[DFT (LDA)] BaAg2PAs (space group I4mm, no. 107), fixed BaCu2PAs cell: mean density of states in a window of roughly ±0.2 eV centred on EF = 0.445 states/eV per atom
[DFT (PBE)] Sc6Cr2CN (space group Fm-3m, no. 225): mean density of states in a window of roughly ±0.2 eV centred on EF = 1.129 states/eV per atom, electron spin polarization in an energy window around EF = 14.91 %, G_VRH = 48.24 GPa, modulus of elasticity (Hill average) = 123.0 GPa, C11 = 141.0 GPa, C12 = 66.41 GPa
[DFT (PBE)] ordered Na0.5Li0.5ScTe2 (space group P4/mmm, no. 123) (remark: doubtful): mean density of states in a window of roughly ±0.2 eV centred on EF = 0.150 states/eV per atom
[DFT (r2SCAN)] ordered Hf0.5Zr0.5N (space group P-3m1, no. 164): mean density of states in a window of roughly ±0.2 eV centred on EF = 0.262 states/eV per atom
[DFT (PBEsol)] TiMoCr2C2 (space group P4mm): mean density of states in a window of roughly ±0.2 eV centred on EF = 0.634 states/eV per atom
[DFT (LDA)] Ag3In (space group P-3m1, no. 164), +1.2% isotropic strain within the (0001) plane: mean density of states in a window of roughly ±0.2 eV centred on EF = 0.280 states/eV per atom, mean Fermi speed = 11.36 10⁵ m/s, strain energy Es = 3.159 meV/atom, mean in-plane normal stress in the tension-positive convention = 2.077 GPa
[rev-vdW-DF2] HfSiCSn (space group P3m1, no. 156), fixed GeSiCSn cell: mean density of states in a window of roughly ±0.2 eV centred on EF = 0.173 states/eV per atom, mean Fermi speed = 5.685 10⁵ m/s
[PW91] Li2Mg (space group Cmcm): mean density of states in a window of roughly ±0.2 eV centred on EF = 0.486 states/eV per atom